A neutral Ge monovacancy (VGe) (site 2 of 4) in Ge₄La₂PdRh (space group Pm) (32-atom cell) was studied in DFT (PBEsol), where its electronic density of states near the Fermi level (within about 0.4 eV) equals 0.512 states/eV per atom.